DFT results

Within r2SCAN meta-GGA, rhombohedral Na3CuNb2Sb2O12 (No. 148) is found to have an enthalpy of formation of -2.08 eV atom⁻¹.
The (001) surface of FeNiP (Pnma) was studied in r2SCAN meta-GGA, where its E_vac − E_F equals 4.50 eV.